DFT results

DD-PBE0 on HSE06 geometries gives Ni on C's site in C (Fd-3m) (charge -1, spin 3/2, about Td symmetry, nucleus: Ni with 4 C at 1.77 Å, part of the defect and with the most spin) (remark: transition-metal guests' couplings missed their lab check; the orbital term is left out, and may be large) a ⁶¹Ni anisotropic hyperfine interaction constant b (A_∥ = a + 2b) of 0.00 MHz.